orthorhombic ZrSi3C2Ge2 in #35
functional: rev-vdW-DF2
remark: doubtful: it includes the strain energy of another functional's geometry
ΔE_f: 0.1 eV atom⁻¹

tetragonal ThCo2Sn2 in #129, spins alternating (100) planes
functional: DFT (r2SCAN)
electronic DOS in a window of about ±0.2 eV centered on the Fermi energy: 0.754 states/eV per atom
largest on-site spin moment: 1.297 Bohr magnetons

Pd2GeSi in P21
functional: DFT-LDA
electronic DOS in a window of about ±0.2 eV centered on the Fermi energy: 0.302 states/eV per atom

SnSiO4 in P321
functional: DFT (PBEsol)
electron band mass: 0.50 mₑ

monoclinic W4SeS7 in #8, -3% biaxial strain in the (100) plane
functional: r2SCAN+rVV10
remark: doubtful
electron band mass: 0.45 mₑ

trigonal H2CoO2 in #164, -1.5% biaxial strain in the (0001) plane
functional: rev-vdW-DF2
calculated E_g: 0.0 eV

hexagonal K2Be2AsSb in #187
functional: DFT-LDA
remark: doubtful
minimum optical phonon frequency ω_min at the Γ point (imaginary modes negative): 59.78 1/cm

3R-copper aluminum oxide, +1.6% biaxial strain in the (0001) plane, other dimensions held
functional: PET-OMat-S (machine-learned potential)
energy difference ΔE with respect to the unstrained lattice: 5.380 meV/atom
direction-averaged in-plane stress σ_ip (positive for tension): 5.074 GPa

Zr2Ag in Cmmm
functional: DFT (PBE)
mass density: 7.697 g cm⁻³
average nearest-neighbor distance ⟨d_NN⟩: 3.026 angstrom
a-axis lattice constant: 4.334 angstrom
b-axis length: 13.25 angstrom
lattice parameter c: 4.361 angstrom

orthorhombic CdZnSSe in #25, +1.5% biaxial strain in the (100) plane
functional: DFT (PBEsol)
minimum optical phonon frequency ω_min at the Γ point (imaginary modes negative): 60.24 1/cm

AcN in P63mc
functional: DFT-LDA
electronic DOS in a window of about ±0.2 eV centered on the Fermi energy: 0.076 states/eV per atom

tetragonal Ti2CrC2N in #107
functional: DFT (PBEsol)
mass density: 5.596 g cm⁻³
average nearest-neighbor distance ⟨d_NN⟩: 2.070 angstrom
a-axis lattice constant: 2.957 angstrom
lattice parameter c: 12.61 angstrom
average Cr-site bond length (6 nearest neighbors): 2.085 angstrom

cubic BaSrTi2O6 (BST50) in #225, +3% shear strain between [110] and [001]
functional: DFT (PBE)
electron band mass: 0.59 mₑ

AlSe (aluminum monoselenide), two-dimensional (2D) nanosheet
functional: DFT (PBEsol)
CBM depth below vacuum: 3.9 eV

trigonal Ga3Al3PAs5 in #156
functional: DFT (r2SCAN)
c33: 158.0 GPa
c44: 41.63 GPa
Poisson's ratio (Hill): 0.248
empirical Vickers hardness estimate: 7.121 GPa
longitudinal wave velocity of the polycrystalline aggregate: 5.735 km/s
polycrystalline transverse sound velocity: 3.321 km/s

monoclinic Al2ScInN4 in #10, +2.4% uniaxial strain along [001]
functional: DFT (r2SCAN)
calculated minimum vertical band gap: 2.283 eV

trigonal TaSbI in #156
functional: DFT (r2SCAN)
calculated E_g: 0.0 eV

monoclinic TiPt2NiSi4 in #6, +0.8% biaxial strain in the (010) plane
functional: DFT (PBE)
atomic volume: 15 Å³ per atom

orthorhombic NbWO5 in #38
functional: DFT (PBE)
atomic volume: 14 Å³ per atom

rhombohedral Sc5Al3N8 in #166, at 4 GPa
functional: DFT (r2SCAN)
electron band mass: 0.35 mₑ

cubic CaSi2 (calcium disilicide) in #225
functional: rVV10
electronic DOS in a window of about ±0.2 eV centered on the Fermi energy: 0.410 states/eV per atom
mean Fermi speed: 5.433 10⁵ m/s
relative energy vs. the R-3m polymorph: 821.2 meV/atom

monoclinic IrPt3Si4 in #6
functional: DFT (PBEsol)
ΔE_f: -0.8 eV atom⁻¹

Ta2RuFe in P4/mmm
functional: DFT (r2SCAN)
magnetic moment: 0.4 μ_B/atom

4H-silicon, +1% biaxial strain in the (11-20) plane
functional: DFT (PBE)
electron band mass: 0.32 mₑ
experiment: unstrained Si (phase not stated): electron mass 0.19 m_e (smallest effective mass)